DFT results

crystal, space group, method, result
IrCu2Ga7, P4/mnc, r2SCAN, volume 15 Å³ per atom
copper cadmium oxide Cu3CdO4, No. 223, r2SCAN+U, bulk modulus K 177 GPa